DFT results

Compound; Symmetry; Theory; Result
rhombohedral Ba₃Sc₄O₉; R3̄, rhombohedral; HLE16; m_e* 1.17 m₀
rhombohedral HfZrCSi; R3m, rhombohedral; TPSS; "density of states within about 0.2 eV of the Fermi energy 0.361 states/eV per atom; ⟨v_F⟩ 5.744 10⁵ m/s"